Simulation summary

PBE run on NiCu4Al2 (space group R3m), (0001) biaxial strain, ε = +0.75% finished: volume = 12.9 Å³/atom
PBE run on diamond cubic Si finished: energy relative to the I-43m structure = -81.12 meV/atom
optB86b-vdW run on OsRhAl2 (space group Fm-3m) finished: elastic constant C44 = 128.2 GPa, Poisson's ratio (Hill average) = 0.264, longitudinal speed of sound in a polycrystal = 6.060 km/s, transverse speed of sound in a polycrystal = 3.432 km/s, elastic Debye temperature = 477.5 K
PBE run on Ag2CuSn (space group P-6m2) finished: density of states within about 0.2 eV of the Fermi level = 0.327 states/eV per atom